crystal & case & method & remark & result \\
\hline
Ga2O3 in the amorphous phase & Ga atom (bonded to 4 O at 1.82 to 1.89 Å), defect-free, quenched sample 7 & r2SCAN with semicore states & such values missed their lab check; a learned potential made the glass & quadrupole coupling C_Q of ⁷¹Ga -11.9 MHz \\
amorphous phase of In-Ga-Zn-O with 2:1:1 cation stoichiometry & Ga atom (bonded to 4 O; 3.04 Å from the defect) at an O vacancy with one H 2.3 Å away (charge -1; as H on metal; the missing O was bonded to 1 In and 2 Ga; the metals nearest to the vacant site are Ga at 1.7 Å, In at 1.7 Å, Ga at 2.2 Å, Zn at 3.2 Å and In at 3.2 Å) & LAK on r2SCAN geometries & such values missed their lab check; a learned potential made the glass; it may ionize in a larger cell; metals trap two of the electrons, and in HSE06 such forms are almost never as stable as charge +1 & quadrupole coupling C_Q of ⁷¹Ga 22.1 MHz \\
amorphous Ga-Zn-O with Ga:Zn = 5:1 & Ga atom (bonded to 4 O; 2.90 Å from the defect) at an O vacancy (charge 0; the missing O was bonded to 3 Ga; nearest metals Ga at 1.5 Å, Ga at 1.5 Å, Ga at 2.4 Å, Ga at 2.9 Å and Ga at 3.3 Å) & DFT (r2SCAN) & such values missed their lab check; a learned potential made the glass & quadrupole coupling C_Q of ⁷¹Ga 28.1 MHz; field-gradient asymmetry η 0.31 \\
amorphous phase of In-Ga-Zn-O with 2:1:3 cation stoichiometry & Ga atom (bonded to 4 O; 3.44 Å from the defect) at an O vacancy (charge +2; the missing O was bonded to 2 In and 1 Zn; nearest metals Zn at 2.4 Å, Zn at 2.6 Å, In at 2.7 Å, In at 3.0 Å and In at 3.1 Å) & DFT (r2SCAN) & such values missed their lab check; a learned potential made the glass & quadrupole coupling C_Q of ⁷¹Ga 20.6 MHz; field-gradient asymmetry η 0.57 \\
amorphous Ga-Zn oxide (Ga:Zn = 1:1) & Ga atom (bonded to 4 O; 3.79 Å from the defect) at an O vacancy holding two H (charge +2; as one H on metal and a hydroxyl; the missing O was bonded to 2 Ga and 1 Zn; nearest metals Ga at 1.9 Å, Ga at 1.9 Å, Ga at 3.5 Å, Zn at 3.8 Å and Ga at 3.8 Å) & DFT (r2SCAN) & such values missed their lab check; a learned potential made the glass; includes a lasting rearrangement of the glass & quadrupole coupling C_Q of ⁷¹Ga -14.5 MHz; field-gradient asymmetry η 0.68 \\
amorphous In-Ga-O with In:Ga = 3:1 & Ga atom (bonded to 6 O; 3.65 Å from the defect) at interstitial H (charge -1; as H on metal; nearest metals Ga at 1.7 Å, In at 2.3 Å, Ga at 2.9 Å, Ga at 3.2 Å and In at 3.3 Å) & HSE06 on r2SCAN geometries & such values missed their lab check; a learned potential made the glass; usually not the lowest form at this charge & quadrupole coupling C_Q of ⁷¹Ga 13.1 MHz \\
amorphous In-Ga-Zn oxide (In:Ga:Zn = 1:4:1) & Ga atom (neighbours O at 1.81, 1.81 and 1.84 Å; H at 1.57 Å; nearest metal Ga at 3.01 Å; 1.57 Å from the defect) at interstitial H (charge -1; as H on metal; nearest metals Ga at 1.6 Å, Ga at 1.8 Å, Zn at 2.8 Å, Ga at 3.1 Å and In at 3.2 Å) & DFT (r2SCAN) & such values missed their lab check; a learned potential made the glass; usually not the lowest form at this charge; the sign means little, as η is near 1 & quadrupole coupling C_Q of ⁷¹Ga 5.6 MHz; field-gradient asymmetry η 1 \\
amorphous In-Ga-O with In:Ga = 1:2 & Ga atom (bonded to 4 O at 1.76 to 1.92 Å), defect-free, quenched sample 7 & LAK on r2SCAN geometries & such values missed their lab check; a learned potential made the glass; the sign means little, as η is near 1 & quadrupole coupling C_Q of ⁷¹Ga 19.1 MHz \\
amorphous In-Ga-Zn oxide (In:Ga:Zn = 2:3:1) & Ga atom (bonded to 4 O at 1.81 to 1.87 Å) (the highest in coupling of 3 such), defect-free, quenched sample 7 & LAK on r2SCAN geometries & such values missed their lab check; a learned potential made the glass & quadrupole coupling C_Q of ⁷¹Ga 14.8 MHz \\
amorphous phase of In-Ga-Zn-O with 1:3:6 cation stoichiometry & Ga atom (neighbours O at 1.80, 1.80 and 1.83 Å; H at 1.69 Å; nearest metal Ga at 3.04 Å; 1.69 Å from the defect) at an O vacancy holding two H (charge +2; as one H on metal and a hydroxyl; the missing O was bonded to 2 Ga and 1 Zn; nearest metals Ga at 1.8 Å, Ga at 1.9 Å, Zn at 2.6 Å, Zn at 3.2 Å and Ga at 3.4 Å) & LAK on r2SCAN geometries & such values missed their lab check; a learned potential made the glass & quadrupole coupling C_Q of ⁷¹Ga 16.8 MHz; field-gradient asymmetry η 0.32 \\
amorphous In-Ga-O with In:Ga = 1:5 & Ga atom (bonded to 5 O; to 4 O without the defect; 3.62 Å from the defect) at an O vacancy holding one H (charge +1; as H on metal; the missing O was bonded to 3 Ga; nearest metals Ga at 1.5 Å, Ga at 1.9 Å, Ga at 3.4 Å, Ga at 3.6 Å and Ga at 3.6 Å) & LAK on r2SCAN geometries & such values missed their lab check; a learned potential made the glass; includes a lasting rearrangement of the glass & quadrupole coupling C_Q of ⁷¹Ga 10.6 MHz \\
amorphous phase of In-Ga-Zn-O with 3:2:1 cation stoichiometry & Ga atom (bonded to 5 O at 1.84 to 2.00 Å), defect-free, quenched sample 6 & r2SCAN with semicore states & such values missed their lab check; a learned potential made the glass & quadrupole coupling C_Q of ⁷¹Ga -17.3 MHz \\
amorphous Ga-Zn-O with Ga:Zn = 1:2 & Ga atom (bonded to 4 O; 3.87 Å from the defect) at interstitial H (charge -1; as H on metal; nearest metals Zn at 1.6 Å, Zn at 1.8 Å, Ga at 3.2 Å, Ga at 3.4 Å and Zn at 3.5 Å) & DFT (r2SCAN) & such values missed their lab check; a learned potential made the glass; usually not the lowest form at this charge; includes a lasting rearrangement of the glass & quadrupole coupling C_Q of ⁷¹Ga 14.4 MHz; field-gradient asymmetry η 0.53 \\
amorphous phase of In-Ga-Zn-O with 5:1:6 cation stoichiometry & Ga atom (bonded to 5 O; 3.68 Å from the defect) at an O vacancy holding one H (charge +1; as H on metal; the missing O was bonded to 2 In and 2 Zn; nearest metals Zn at 2.0 Å, In at 2.1 Å, In at 2.1 Å, Ga at 3.7 Å and Ga at 3.7 Å) & DFT (r2SCAN) & such values missed their lab check; a learned potential made the glass; includes a lasting rearrangement of the glass & quadrupole coupling C_Q of ⁷¹Ga 10.5 MHz; field-gradient asymmetry η 0.54 \\
amorphous phase of In-Ga-Zn-O with 1:3:2 cation stoichiometry & Ga atom (bonded to 4 O; 2.82 Å from the defect) at interstitial H (charge -1; as a hydroxyl; nearest metals Ga at 2.3 Å, Zn at 2.4 Å, Zn at 2.7 Å, In at 2.8 Å and Ga at 2.8 Å) & LAK on r2SCAN geometries & such values missed their lab check; a learned potential made the glass; metals trap two of the electrons, and in HSE06 such forms are almost never as stable as charge +1; includes a lasting rearrangement of the glass & quadrupole coupling C_Q of ⁷¹Ga -10.0 MHz \\
InGaZnO4 in the amorphous phase & Ga atom (bonded to 4 O; 3.35 Å from the defect) at interstitial H (charge +1; as a hydroxyl; nearest metals Ga at 2.5 Å, Ga at 2.5 Å, In at 2.8 Å, In at 2.8 Å and Ga at 3.2 Å) & LAK on r2SCAN geometries & such values missed their lab check; a learned potential made the glass; includes a lasting rearrangement of the glass & quadrupole coupling C_Q of ⁷¹Ga 27.7 MHz \\